Q: What does r²SCAN give for RbUCuS3 [Cmcm, #63]?
A: The density of electronic states g(E) within roughly 0.4 eV on either side of the Fermi level is 0.323 states/eV per atom, the near-E_F spin polarization is 99.99 % and the maximum local spin moment is 1.934 μB.

Q: What does r2SCAN+D3(BJ) give for Cs2IrF6 [Fm-3m, #225] (remark: doubtful: the run may have ended in a false, metastable or unconverged electronic or spin state)?
A: The density of electronic states g(E) within roughly 0.4 eV on either side of the Fermi level is 0.491 states/eV per atom and the near-E_F spin polarization is -90.06 %.

Q: What does HSE12s give for the Ga_Si defect (4-fold site) in PuPt2Si2 [P4/nmm, #129] (25% Ga doping) (remark: not the ground state)?
A: The density of electronic states g(E) within roughly 0.4 eV on either side of the Fermi level is 0.415 states/eV per atom, the near-E_F spin polarization is 2.40 %, the cell spin magnetic moment is 10.52 μB and the maximum local spin moment is 4.921 μB.

Task: estimate the HSE result for Sc3SiSe2 [C2/c, #15].
Answer: density of electronic states g(E) within roughly 0.4 eV on either side of the Fermi level 0.271 states/eV per atom

Task: estimate the SOGGA result for CdSnBi2 [I-42d, #122].
Answer: density of electronic states g(E) within roughly 0.4 eV on either side of the Fermi level 0.204 states/eV per atom

Q: What does HSE give for Pd3PtAu2Zn2 [I4mm, #107]?
A: The density of electronic states g(E) within roughly 0.4 eV on either side of the Fermi level is 0.223 states/eV per atom.

Q: What does GGA-PBEsol give for MnFe15 [Pm-3m, #221]?
A: The density of electronic states g(E) within roughly 0.4 eV on either side of the Fermi level is 0.989 states/eV per atom, the near-E_F spin polarization is 38.12 % and the maximum local spin moment is 2.334 μB.

Task: estimate the r2SCAN+D3(BJ) result for the Y_Ga^× defect (site 1 of 3) in MgY4Ga3 [P4/mmm, #123] (32 atoms/cell).
Answer: density of electronic states g(E) within roughly 0.4 eV on either side of the Fermi level 0.742 states/eV per atom

Task: estimate the GGA-PBEsol result for the Mo_Cu defect in orthorhombic Cu2GeSe3 (10% Mo doping).
Answer: density of electronic states g(E) within roughly 0.4 eV on either side of the Fermi level 0.272 states/eV per atom

Q: What does r²SCAN give for Ni substituting for Al (5-fold site) in Ca2MgZn4Al3 [C222] (1 in 9)?
A: The density of electronic states g(E) within roughly 0.4 eV on either side of the Fermi level is 0.460 states/eV per atom.

Q: What does HSE give for Zr2NbRh [P4/mmm, #123]?
A: The density of electronic states g(E) within roughly 0.4 eV on either side of the Fermi level is 0.764 states/eV per atom.

Task: estimate the GGA-PBEsol result for the v_Ti^× defect (site 1 of 4) in Ti4TaRu3Cu2 [Cm, #8] (30 atoms/cell).
Answer: density of electronic states g(E) within roughly 0.4 eV on either side of the Fermi level 0.711 states/eV per atom